tetragonal Ni2B in I4/mcm
functional: r2SCAN meta-GGA
current spin polarisation (positive for majority spin): 0.0 %
ħω_p (minimum over directions): 4.69 eV
largest principal plasma frequency: 5.79 eV
resistivity scaling figure of merit ρ_0 × λ: 7.8 10⁻¹⁶ Ω m²
ρ_0λ along the optimal transport axis: 5.8 10⁻¹⁶ Ω m²
ρ × λ (worst-case axis): 9.3 10⁻¹⁶ Ω m²

hexagonal NaSnP in P63mc
functional: r2SCAN meta-GGA
ion-clamped dielectric constant: 8.97
frequency of the lowest-lying optical mode: 37 cm⁻¹
highest zone-centre phonon wavenumber with the longitudinal-optical (LO) correction: 323 cm⁻¹
frequency of Na vibrating in phase with its periodic images: 130 cm⁻¹

orthorhombic ZrNb6Zn in Pmmm
functional: r2SCAN meta-GGA
net magnetic moment μ: 0.0 μB per atom

KLi2As in Pmmn
functional: HSE06 hybrid DFT
calculated band gap: 1.4 eV

trigonal WB2Se3S in P3m1
functional: PBEsol, with HSE06's band energies
μ_h (basal plane): 310 cm²/Vs
relative contribution of acoustic modes to the resistivity of holes, to the nearest 5%: 50 %

rhombohedral Bi2Te3, temperature: 300
functional: r²SCAN+rVV10
highest principal lattice thermal conductivity (LTC) at 300 K from an r2SCAN phonon BTE calculation: 2.25 W/(m·K)
lowest principal lattice thermal conductivity at 300 K from the phonon Boltzmann equation with r2SCAN force constants: 0.70 W/(m·K)
highest-to-lowest directional ratio of lattice thermal conductivity κ_l at 300 K obtained by solving the BTE with r2SCAN force constants: 3.21
mean κ_lat at 300 K with no phonon–isotope scattering (r2SCAN phonon BTE): 1.74 W/(m·K)
average phonon linewidth-to-frequency ratio at 300 K from the Boltzmann transport equation with r2SCAN: 2.1 %
phonon mean free path at 50% cumulative lattice thermal conductivity at 300 K (BTE, r2SCAN): 25.3 nm

tetragonal LiPd4H3 in I-4m2
functional: DFT (PBEsol)
electrical resistivity at 300 K: 9 micro-ohm cm

tetragonal KNa3Al4Si4O16 in I-4
functional: HSE06 hybrid DFT
calculated band gap: 6.5 eV